Computed values

RPBE predicts that RuAl (CsCl prototype) with Ru replaced by Ta at the Σ5 [001](310) STGB (GB solute coverage = 1.18 atoms nm⁻²) (remark: not checked against measurements) has a segregation energy from the same sort of site in bulk RuAl (negative if bound) at the most stable site of -1.31 eV.